formula & system & functional & remark & result \\
\hline
Al(N(CH3)2)2Cl* → Al(N(CH3)2)Cl* + N(CH3)2* on the Al-terminated Al3Ti(110) surface & - & RPBE//rev-vdW-DF2 & - & activation barrier from the adsorbed reactant 0.85 eV; energy of the transition state relative to the gas-phase reactant -0.46 eV \\
reaction CH* → C* + H* on Si-terminated PtSi(011) (axes b < a < c) & - & RPBE//rev-vdW-DF2 & the surface itself rearranges & activation barrier from the adsorbed reactant 2.21 eV \\
reaction Ru(C6H6)(chd)* → Ru(chd)* + C6H6* on Ru(0001) precovered with 3.8 NH per nm² & 1.59 nm² cell, chd: 1,3-cyclohexadiene & RPBE//rev-vdW-DF2 & the path may rise further; only an estimate, as no saddle converged; the reactant is unbound in this method, so this means little & activation barrier from the adsorbed reactant 0.95 eV \\
the reaction SiF(CH3)3* → SiF(CH3)2* + CH3* on Ir(111) & - & r2SCAN+rVV10//rev-vdW-DF2 & the same calculation in rev-vdW-DF2 missed its lab check & activation barrier from the adsorbed reactant 1.04 eV; energy of the transition state relative to the gas-phase reactant 0.50 eV \\
splitting of MoN(CO)2* into co-products MoN(CO)* and CO* on the (110) face of molybdenum & - & r2SCAN+rVV10//rev-vdW-DF2 & the same calculation in rev-vdW-DF2 missed its lab check & activation barrier from the adsorbed reactant 0.34 eV \\
surface reaction MoN(PF3)2(ads) → Mo(PF3)2(ads) + N(ads) on the Mo/N termination of β-Mo2N(001) & - & rev-vdW-DF2 & this method missed its lab check & activation barrier from the adsorbed reactant 0.46 eV \\
the reaction SiCl3OCH(CH3)2* → SiCl2OCH(CH3)2* + Cl* on Si-terminated C49-TiSi2(021) (axes a < c < b) & - & r2SCAN+rVV10//rev-vdW-DF2 & the same calculation in rev-vdW-DF2 missed its lab check; the saddle is mainly another motion than the bond's breaking & activation barrier from the adsorbed reactant 0.73 eV; energy of the transition state relative to the gas-phase reactant 0.18 eV \\
CH3CH2CH3_ads → CH3CHCH3_ads + H_ads on silicon-terminated NiSi2(111) & - & r2SCAN+rVV10//rev-vdW-DF2 & the same calculation in rev-vdW-DF2 missed its lab check & activation barrier from the adsorbed reactant 1.42 eV; energy of the transition state relative to the gas-phase reactant 1.13 eV \\
splitting of surface-bound SiHOCH(CH2N(CH3)2)(CH3) into surface-bound SiOCH(CH2N(CH3)2)(CH3) and one hydrogen adatom on the (111) face of nickel & - & r2SCAN+rVV10//rev-vdW-DF2 & the same calculation in rev-vdW-DF2 missed its lab check & activation barrier from the adsorbed reactant 0.07 eV \\
dissociation of adsorbed WOCl3 into WOCl2* and Cl* on Si-terminated t-WSi2(112) (tetragonal) & - & optB88-vdW//rev-vdW-DF2 & the same calculation in rev-vdW-DF2 missed its lab check; the surface itself rearranges & activation barrier from the adsorbed reactant 0.10 eV \\
splitting of CH3C(C)(CH3)NH2* into co-products CH3C(C)CH3* and NH2* on the (111) face of rhodium & - & RPBE//rev-vdW-DF2 & - & activation barrier from the adsorbed reactant 0.96 eV \\
the reaction Ta(N(CH3)2)* → Ta* + N(CH3)2* on N-terminated ε-TaN(10-11) & - & RPBE//rev-vdW-DF2 & - & activation barrier from the adsorbed reactant 1.33 eV \\
reaction SiI* → I* + Si* on Ni/Si-terminated NiSi(010) (axes b < a < c) & - & RPBE//rev-vdW-DF2 & the saddle is mainly another motion than the bond's breaking & activation barrier from the adsorbed reactant 0.42 eV \\
reaction MoHCp2* → MoCp2* + H* on Si-terminated Mo3Si(110) & - & rev-vdW-DF2 & this method missed its lab check & activation barrier from the adsorbed reactant 0.51 eV \\
the reaction C2H5* → CH3* + CH2* on Ru/Si-terminated CsCl-type RuSi(110) & - & optB88-vdW//rev-vdW-DF2 & the same calculation in rev-vdW-DF2 missed its lab check & activation barrier from the adsorbed reactant 1.94 eV \\
C2H5_ads → C2H4_ads + H_ads on aluminum-terminated Al3Ta(110) & - & optB88-vdW//rev-vdW-DF2 & the same calculation in rev-vdW-DF2 missed its lab check & activation barrier from the adsorbed reactant 1.27 eV \\
reaction Ir(CH2CHCH2)(CH2CHCH)* → Ir(CH2CHCH2)* + CH2CHCH* on Si-terminated IrSi(011) (axes b < a < c) & - & optB88-vdW//rev-vdW-DF2 & the same calculation in rev-vdW-DF2 missed its lab check; the barrier may be too low, as DFT didn't follow the whole path & activation barrier from the adsorbed reactant 0.34 eV \\
the reaction CHCHCH* → C2H2* + CH* on Al/Co-terminated CoAl(110) & - & rev-vdW-DF2 & this method missed its lab check & activation barrier from the adsorbed reactant 0.38 eV \\
reaction Mo((CH3)3CN)2(N(CH3)2)* → Mo((CH3)3CN)(N(CH3)2)* + (CH3)3CN* on Si-terminated tetragonal MoSi2(112) & - & optB88-vdW//rev-vdW-DF2 & the same calculation in rev-vdW-DF2 missed its lab check; a lower path, on which other bonds change too, may exist & activation barrier from the adsorbed reactant 1.09 eV \\